DFT results

hafnium boride (HfB2) in #191, vacancy-assisted chromium migration, at a Hf lattice site with a paired Hf vacancy, rich limits bounded by the pure elements or by spontaneously forming vacancies, no competing compounds included by RPBE on r2SCAN geometries (remark: the same calculation in r2SCAN missed its lab check; may not be converged with the cell's size; diffusion in real samples may be far faster) => activation energy of diffusion with equilibrium vacancies, Hf-rich 9.48 eV, activation energy of diffusion with equilibrium vacancies, B-rich 6.55 eV
Re in #194, vacancy-assisted scandium migration, on the Re sublattice, in a pair with one Re vacancy by PBEsol on r2SCAN geometries (remark: the same calculation in r2SCAN missed its lab check on differences between solutes) => intrinsic diffusion activation energy (equilibrium vacancies) 4.68 eV, E_a for diffusion at constant c_v 1.19 eV
titanium silicide (TiSi) in #62, vacancy-assisted rhodium migration, Ti-site substitution plus Ti vacancy, b < c < a cell convention, element-rich limits at the elemental phases or spontaneous vacancy onset, ignoring other compounds by PBEsol on r2SCAN geometries (remark: the same calculation in r2SCAN missed its lab check; diffusion in real samples may be far faster) => activation energy of diffusion with equilibrium vacancies, Ti-rich 6.26 eV, activation energy of diffusion with equilibrium vacancies, Si-rich 4.56 eV
intermetallic RuTi in #221, vacancy-assisted nickel migration, at a Ru lattice site with a paired Ru vacancy, rich limits bounded by the pure elements or by spontaneously forming vacancies, no competing compounds included by PBEsol on r2SCAN geometries (remark: the same calculation in r2SCAN missed its lab check; an upper bound; diffusion in real samples may be far faster) => activation energy of diffusion with equilibrium vacancies, Ru-rich 6.60 eV, activation energy of diffusion with equilibrium vacancies, Ti-rich 5.09 eV
vanadium nitride (VN) in #187, vacancy-assisted rhenium migration, at a V lattice site with a paired V vacancy, rich limits bounded by the pure elements or by spontaneously forming vacancies, no competing compounds included by PBEsol on r2SCAN geometries (remark: the same calculation in r2SCAN missed its lab check; diffusion in real samples may be far faster) => activation energy of diffusion with equilibrium vacancies, V-rich 7.33 eV, activation energy of diffusion with equilibrium vacancies, N-rich 4.57 eV
molybdenum phosphide (MoP) in #187, vacancy-assisted zinc migration, at a Mo lattice site with a paired Mo vacancy, rich limits bounded by the pure elements or by spontaneously forming vacancies, no competing compounds included by PBEsol on r2SCAN geometries (remark: the same calculation in r2SCAN missed its lab check; a structure wasn't relaxed in its final electronic state; a saddle isn't fully relaxed; diffusion in real samples may be far faster) => activation energy of diffusion with equilibrium vacancies, Mo-rich 6.17 eV, activation energy of diffusion with equilibrium vacancies, P-rich 4.64 eV
intermetallic Mo3Al in #223, vacancy-assisted gold migration, at a Mo lattice site with a paired Mo vacancy, rich limits bounded by the pure elements or by spontaneously forming vacancies, no competing compounds included by optB86b-vdW on r2SCAN geometries (remark: the same calculation in r2SCAN missed its lab check; an upper bound; diffusion in real samples may be far faster) => activation energy of diffusion with equilibrium vacancies, Mo-rich 5.33 eV, activation energy of diffusion with equilibrium vacancies, Al-rich 5.03 eV
ZrC in Fm-3m, Ta migration by the vacancy mechanism, on Zr's site, paired with a vacancy of Zr, rich limits set by the pure elements or spontaneous vacancies, ignoring other compounds by PBEsol on r2SCAN geometries (remark: the same calculation in r2SCAN missed its lab check; a lower path may be missing; diffusion in real samples may be far faster) => activation energy of diffusion with equilibrium vacancies, Zr-rich 12.83 eV, activation energy of diffusion with equilibrium vacancies, C-rich 11.86 eV